Computed values

K2CaOsO6 in Fm-3m, neutral O vacancy; r2SCAN; change in net magnetic moment per vacancy 0.98 μ_B